HF attack on Si(OH)F2-OH in water with cleavage of the Si-O bond, 3 extra explicit H2O, [etchant] = 1 M, associative pathway | ωB97M-V/SMD//B3LYP-D4 (remark: this method missed its lab check) | Gibbs free energy at 25 °C of adduct intermediate Int1 referenced to the infinitely separated reactants 12.0 kJ mol⁻¹ | second-intermediate free energy referenced to the free reactants (adduct, 25 °C) 11.1 kJ mol⁻¹ | Gibbs free energy of the product complex relative to the separated reactants at 25 °C 13.9 kJ mol⁻¹
aqueous SiF3-OSi(OH)F2 + HF2⁻ reaction (Si–O cleavage, SiO2 cluster model), 3 extra explicit H2O, [etchant] = 1 M, associative pathway | ωB97M-V/C-PCM//B3LYP-D4 (remark: this method missed its lab check) | Gibbs free energy at 25 °C of adduct intermediate Int1 referenced to the infinitely separated reactants -44.2 kJ mol⁻¹
cleavage of the Si–N bond in the silicon nitride model cluster Si(NH2)3-N(SiH3)2 by aqueous HF2⁻ in the presence of NH4⁺, reactants plus 3 explicit H2O, preformed etchant complex conc. 1 M, associative mechanism | LC-ωPBE-D3(BJ)/SMD//B3LYP-D4 (remark: this method missed its lab check) | Gibbs free energy at 25 °C of adduct intermediate Int1 referenced to the infinitely separated reactants -31.9 kJ mol⁻¹ | ΔG of TS2 vs. separated reactants (H transfer, 25 °C) -17.6 kJ mol⁻¹ | Gibbs free energy of TS3 (Si-F bond formation) relative to the separated reactants at 25 °C -9.1 kJ mol⁻¹
aqueous cleavage of the Sn-O bond of Sn(OH)3-OIn(OH)2(H2O) (a cluster model of an oxide of In, Ga, Zn or Sn, such as IGZO or ITO) by HF with H3O⁺, via initial addition of the incoming ligand to the metal, 1 M etchant as a preformed complex, 3 added explicit waters | LC-ωPBE-D3(BJ)/SMD//B3LYP-D4 (remark: this method missed its lab check; includes the metal's uptake of water; the metal may hold too few waters; forms with a further bridge, which can be much lower, were left out) | Gibbs energy change at 25 °C from the separated reactants to the first intermediate (bond uncleaved, metal bearing a new group other than water) -177.1 kJ mol⁻¹ | Gibbs free energy of the second intermediate (bond intact, new non-water ligand on the metal) relative to the separated reactants at 25 °C -124.7 kJ mol⁻¹ | free energy of the third transition state (Sn-O bond breaking) with respect to the isolated reactants at 25 °C -123.7 kJ mol⁻¹ | Gibbs free energy of the product complex relative to the separated reactants at 25 °C -154.4 kJ mol⁻¹
aqueous-phase Si–O bond scission in the SiO2 cluster model Si(OSiH3)(OH)F-OSiH3 by HF in the presence of H3PO4, reactants plus 3 explicit H2O, preformed etchant complex conc. 1 M, associative mechanism | PBE0-D3(BJ)/SMD//B3LYP-D4 (remark: this method missed its lab check; a structure keeps a stray imaginary mode) | Gibbs free energy at 25 °C of adduct intermediate Int1 referenced to the infinitely separated reactants 28.9 kJ mol⁻¹
cleavage of the Si–O bond by aqueous F⁻ in the SiF3-OSiH3 cluster model of SiO2, 4 extra explicit H2O, [etchant] = 1 M, associative pathway | LC-ωPBE-D3(BJ)/SMD//B3LYP-D4 (remark: this method missed its lab check) | Gibbs free energy at 25 °C of adduct intermediate Int1 referenced to the infinitely separated reactants -25.5 kJ mol⁻¹ | relative free energy of TS2 at 25 °C (Si-O bond formation, separated reactants taken as zero) -8.6 kJ mol⁻¹ | second-intermediate free energy referenced to the free reactants (adduct, 25 °C) -28.0 kJ mol⁻¹ | Gibbs energy ΔG at 25 °C of the third intermediate (an adduct) referenced to infinitely separated reactants 4.6 kJ mol⁻¹ | G(INT4, adduct) − G(separated reactants) at 25 °C -8.5 kJ mol⁻¹ | free energy of TS5 (Si-O bond breaking) at 25 °C with respect to the separated reactants -1.0 kJ mol⁻¹
the aqueous cleavage of the Si-O bond of Si(OH)2F-OSi(OH)3 (a cluster model of SiO2) by acid hydrolysis with H3O⁺, 4 further explicit waters, etchant at 1 mol/L, associative path | LC-ωPBE-D3(BJ)/SMD//B3LYP-D4 (remark: this method missed its lab check; a structure keeps a stray imaginary mode; probably too high, as the hydronium must stay beside the bond) | Gibbs free energy at 25 °C of adduct intermediate Int1 referenced to the infinitely separated reactants 43.6 kJ mol⁻¹
the aqueous cleavage of the Si-N bond of Si(NH2)3-NH2 (a cluster model of silicon nitride) by acid hydrolysis with H3O⁺, 4 further explicit waters, etchant at 1 mol/L, associative path | r2SCAN-D4/SMD//B3LYP-D4 (remark: this method missed its lab check; a structure keeps a stray imaginary mode) | Gibbs free energy at 25 °C of adduct intermediate Int1 referenced to the infinitely separated reactants -36.4 kJ mol⁻¹